First-principles data

## (001)-cut slab of θ-Al₂O₃ (C2/m) with 6 cationic layers and vacuum on both sides, indexed on a 11.8 × 2.9 × 5.6 Å cell, 2×1 cell, with 1 × (O replaced by 2 F) on each face per 34 Å² cell
r2SCAN+rVV10 results
remark: not checked against measurements
average metal–oxygen bond distance for surface O bonded to 4 cations: 1.94 angstrom
⟨q_Bader⟩ of surface O_4c: -1.68 e

## a free-standing (100) film of 6 cation layers cut from monoclinic (P21/c) Hf0.5Zr0.5O2, Hf and Zr in alternate planes, with 1 × (O replaced by 2 F) on each face per 27 Å² cell
r2SCAN+rVV10 results
remark: not checked against measurements
mean bond length of oxygen with 4 cation neighbours on the face of higher vacuum level E_vac: 2.22 angstrom
average Bader charge of 4-fold cation-coordinated oxygen at the higher-vacuum-level surface: -1.37 e

## substrate-free ZrO₂ film with a thickness of 6 cation layers, cut parallel to the (010) plane of the polar Pca21 crystal, c as the polar axis, uptake of 2 H₂O per surface in a 27 Å² cell
r2SCAN+rVV10 results
remark: not checked against measurements
average metal–oxygen bond distance for surface O bonded to 4 cations: 2.18 angstrom
⟨q_Bader⟩ of surface O_4c: -1.35 e
mean d(M–OH) for surface OH bonded to 1 cation: 2.00 angstrom
average Bader charge per surface OH with 1 cation neighbor: -0.66 e
average metal–OH bond length of surface μ_2-OH: 2.17 angstrom
average Bader charge on surface OH groups coordinated to 2 metal atoms: -0.69 e

## a free-standing (010) film of 6 cation layers cut from polar orthorhombic (Pca21) HfO2, polar axis c, with 4 H2O taken up on each face per 26 Å² cell
r2SCAN+rVV10 results
remark: not checked against measurements
average metal–oxygen bond distance for surface O bonded to 4 cations: 2.16 angstrom
⟨q_Bader⟩ of surface O_4c: -1.34 e
mean d(M–OH) for surface OH bonded to 1 cation: 2.01 angstrom
average Bader charge per surface OH with 1 cation neighbor: -0.66 e
average metal–OH bond length of surface μ_2-OH: 2.13 angstrom
average Bader charge on surface OH groups coordinated to 2 metal atoms: -0.67 e

## unsupported ultrathin film of alpha-phase Ga₂O₃ (corundum, R3̄c) consisting of 6 cation layers parallel to (112̄0), indexed in a 5.0 × 5.0 × 13.4 Å basis, double-sided HF adsorption, 2 per side per 39 Å² cell
r2SCAN+rVV10 results
remark: not checked against measurements
average metal–oxygen bond distance for surface O bonded to 4 cations: 2.02 angstrom
⟨q_Bader⟩ of surface O_4c: -1.31 e
average metal–OH bond length of surface μ_2-OH: 1.90 angstrom
average Bader charge on surface OH groups coordinated to 2 metal atoms: -0.61 e
average metal–OH bond length of surface μ_3-OH: 2.07 angstrom
average Bader charge on surface OH groups coordinated to 3 metal atoms: -0.63 e

## (101̄0)-cut slab of B4 (wurtzite, P63mc) ZnO with 6 cationic layers and vacuum on both sides, 2×1 cell, with 1 × (O replaced by 2 Cl) on each face per 34 Å² cell
r2SCAN+rVV10 results
remark: not checked against measurements
average metal–oxygen bond distance for surface O bonded to 4 cations: 1.98 angstrom
⟨q_Bader⟩ of surface O_4c: -1.26 e